Computed values

When a surface Zr atom (bonded to 6 O, and to F of the adsorbate; 1.6 Å below the adsorbate-free surface's top heavy atom; one of 2 alike) beside reacted ClF3 (split into ClF (on O and Zr) and 2 × F (on Zr)) on clean (-111)-oriented monoclinic ZrO2 surface (adsorbate coverage of 0.75 per nm²) is calculated with HSE06 ΔSCF on r²SCAN+rVV10 geometries (remark: its lab check passed, but had no case like this; its calibration, in a metal, may not carry over; other products may be lower; less sure for a transition metal in a compound), the Zr 3d5/2 core ionization energy (relative to the vacuum level of the surface with no adsorbate, calibrated using one experimental peak) is 186.84 eV.